Simulation summary

Formula & Space group & Functional & Remark & E_form [eV atom⁻¹] \\
\hline
W5MoN6 & P-6m2, hexagonal & PET-OMat-S (machine-learned potential) & - & -0.25 \\
Ag2PtSn & F-43m & PBEsol & - & -0.15 \\
NaLaZr2O6 & Fm-3m, cubic & PBE & - & -3.08 \\
Ba4Cu2O3S3 & Cm, monoclinic & PBE & - & -1.64 \\
Ca2ZrSnO6 & Amm2, orthorhombic & PBEsol & - & -2.77 \\
Cd4Hg2SeS5 & P3m1, trigonal & MACE-MPA-0+D3(BJ) (machine-learned potential) & - & -0.50 \\
NaScZr2O6 & Amm2 & r2SCAN & doubtful: it includes the strain energy of another functional's geometry & -3.30 \\
SrCaPbFeO6 & F-43m, cubic & PBEsol & doubtful: it includes the strain energy of another functional's geometry & -1.77 \\
Cs2Sn2Cl5Br & Cmmm, orthorhombic & LDA & doubtful: it includes the strain energy of another functional's geometry & -1.72 \\
BaCaTi2O6 & P4/mmm, tetragonal & MACE-MPA-0 (machine-learned potential) & - & -3.21 \\
YGaP2 & P3m1, trigonal & PBE & - & -0.63 \\
Lu2ScAlO6 & I4/m & r2SCAN & - & -3.58 \\
Li7NbO6 & R3, rhombohedral & RPBE & doubtful: it includes the strain energy of another functional's geometry & -1.99 \\
Pt3NiGe2Si2 & Pm & PET-OMat-S (machine-learned potential) & - & -0.51 \\
ordered Sc0.25Ga0.75N & Pm-3m, cubic & WC & doubtful: it includes the strain energy of another functional's geometry & -0.56 \\
ZnInAl & P4mm, tetragonal & PBEsol & - & 0.14 \\